Crystal & Space group & measured & Method & Result \\
\hline
LiAuI4 & P21/c & - & r2SCAN+D4 & E$_{form}$ -0.51 eV atom⁻¹ \\
triclinic Ga$_{2}$Si$_{4}$O$_{11}$ & P$\bar{1}$ & - & r2SCAN & mass density 3.72 g cm⁻³; atomization energy per atom 5.94 eV atom⁻¹ \\
delta-TaON & - & TaON (P21/c): band gap 2.5 eV & r2SCAN & theoretical energy gap 1.95 eV \\
HgIr2S4 & Fd-3m & - & r2SCAN & mean refractive index change per unit pressure -11.49 10⁻³ per GPa; maximum stress-optic coefficient 49.22 per TPa; maximum M$_{2}$ (longitudinal acoustic mode) 75.28 10⁻¹⁵ s³/kg; max. Brillouin FOM (n⁷p²/ρv) 16.9 10⁻⁹ m² s/kg \\
PbCdF4 & R-3m & - & r2SCAN & mass density 7.27 g cm⁻³; energy relative to competing phases 25 meV atom⁻¹; atomization energy per atom 3.73 eV atom⁻¹ \\
rhombohedral TlC$_{4}$N$_{3}$ & R$\bar{3}$c & - & r2SCAN & theoretical energy gap 3.22 eV \\
rhombohedral NaAgY$_{2}$S$_{4}$ & R$\bar{3}$m & - & r2SCAN & E$_{form}$ -1.84 eV atom⁻¹ \\
tetragonal Li$_{3}$VS$_{4}$ & I$\bar{4}$2m & - & r2SCAN & absorption length at 30.4 nm (TDDFT) 328.9 nm; absorption length at 58.4 nm (TDDFT) 21.3 nm; 30.4 nm reflectivity calculated with time-dependent DFT 0.07 %; 58.4 nm reflectivity calculated with time-dependent DFT 6.2 %; absorption length ratio L$_{abs}$(30.4 nm)/L$_{abs}$(58.4 nm) 15.4 \\